DFT results

Task: estimate the optB88-vdW result for O substituting for N (next to 3 Al and 1 Sc) in monoclinic Al₂GaScN₄ (space group Pm, no. 6) (biaxially strained by +3% in the (010) plane ({11-20} in parent hexagonal indices), 1 out of 16 replaced) (remark: doubtful).
Answer: net spin moment of the cell 0.452 μB and largest spin moment on one atom 0.068 μB

Task: estimate the DFT (PBEsol) result for trigonal V₂Nb₃TaN₆ (space group P3m1, no. 156).
Answer: density of states within about 0.4 eV of the Fermi level 0.179 states/eV per atom